First-principles data

Sr2Bi2IBr (P4/nmm)
functional: r²SCAN, for the best-conducting or the mean polarisation
energy of the lowest plasmon for the best-conducting or the mean polarisation: 2.60 eV